{"formula": "bare Ru(0001)", "case": "reaction Hf(NMe2)4 → Hf(NMe2)3* + NMe2* (Hf(NMe2)4 = tetrakis(dimethylamido)hafnium) at a full inhibitor layer of 2,2,6,6-tetramethyl-3,5-heptanedione (enol) (bound by Hthd → C11H19O2* + ½ H2; 1.9 per nm²), 1.57 nm² cell", "xc": "optB88-vdW//r2SCAN+rVV10", "remark": "not checked against measurements; from a constrained structure, not a true saddle", "ETS relative to the separated reactants [eV]": 4.28, "activation barrier relative to the adsorbed state [eV]": 5.15, "ΔETS = ETS(with inhibitor) − ETS(without inhibitor), best site on each surface [eV]": 6.84}
{"formula": "methylated amorphous SiO2 (a model of SiOCH), with 2.8 Si-CH3 and 1.4 OH per nm²", "case": "reaction O-H* + Ru(EtCp)2 → O-Ru(EtCp)* + EtCpH (Ru(EtCp)2 = bis(ethylcyclopentadienyl)ruthenium) at a full inhibitor layer of butylphosphonic acid (bound by BuPO3H2 + OH* → PC4H10O3* + H2O; 0.7 per nm²), 1.45 nm² cell", "xc": "HSE06-D3(BJ)//r2SCAN+rVV10", "remark": "not checked against measurements; one patch of a glass that a learned potential made; the slab may have a lower form", "ETS relative to the separated reactants [eV]": 1.86, "activation barrier relative to the adsorbed state [eV]": 2.88, "ΔETS = ETS(with inhibitor) − ETS(without inhibitor), best site on each surface [eV]": 0.62, "reaction energy with the products still adsorbed, referenced to the separated reactants [eV]": 1.11, "ΔEr for non-interacting reactants going to non-interacting products [eV]": 2.40}
{"formula": "amorphous Al2O3 with 7.2 OH per nm²", "case": "reaction [C5HF6O2]* + MoO2Cl2 → Cl* + [C5HF6O2]MoO2Cl at a full inhibitor layer of hexafluoroacetylacetone (enol) (bound by Hhfac + OH* → C5HO2F6* + H2O; 2.7 per nm²), less one molecule per cell,, 1.11 nm² cell", "xc": "optB88-vdW//r2SCAN+rVV10", "remark": "not checked against measurements; from a constrained structure, not a true saddle; one patch of a glass that a learned potential made; the constraint may raise the top; the products lie above the transition state; the slab has a lower form", "ETS relative to the separated reactants [eV]": 0.64}
{"formula": "a-Si₃N₄ with 4.3 NH₂/nm² and 4.3 NH/nm²", "case": "reaction N-H* + SiH(NMe2)3 → N-SiH(NMe2)2* + HNMe2 (SiH(NMe2)3 = tris(dimethylamino)silane), cell footprint 1.16 nm²", "xc": "rev-vdW-DF2//r2SCAN+rVV10", "remark": "r2SCAN+rVV10 missed its lab check on barriers; its edge-sharing tetrahedra may be unusually reactive; one patch of a glass that a learned potential made; the slab has a lower form", "ETS relative to the separated reactants [eV]": 0.50}
{"formula": "bare W(110)", "case": "reaction TaCl5 → TaCl4* + Cl* at a full inhibitor layer of butanethiol (bound by BuSH → C4H9* + S* + ½ H2; 2.7 per nm²), 1.48 nm² cell", "xc": "r2SCAN+rVV10", "remark": "not checked against measurements; the inhibitors move aside, over an unknown barrier; the top may be a constrained point on the way into the layer", "ETS relative to the separated reactants [eV]": -0.51}